Simulation summary

Formula & System & Functional & Remark & Decimal log of the ratio of uptake rates on oxidized Mo and on SiO2 at 150 °C & Decimal log of the ratio of uptake rates on oxidized Mo and on SiO2 at 250 °C & Decimal log of the ratio of uptake rates on oxidized Mo and on SiO2 at 350 °C \\
\hline
native molybdenum oxide, modeled as amorphous MoO3 with 4.1 OH groups per nm², compared with amorphous SiO2 with 4.1 OH groups per nm² & initial uptake of tetrakis(dimethylamido)molybdenum with no inhibitor, under 10 Pa of precursor & transition-state theory on HSE06-D3(BJ)//r2SCAN+rVV10 (no better than guessing on published processes) & r2SCAN+rVV10 missed its lab check on sticking probabilities; first steps on ideal surfaces, not a film's selectivity; one patch of a glass that a learned potential made; the slab has a lower form; this approach missed its lab check on selectivity; uptake on SiO2 may be too high; uptake on oxidised Mo may be too high & 0.0 & 0.0 & 0.0 \\